First-principles data

According to DFT (PBEsol), hexagonal La3TiSb5 (P63/mcm) (-1% uniaxial strain along [11-20]) has a uniaxial stress σ (positive in tension) of -0.936 GPa.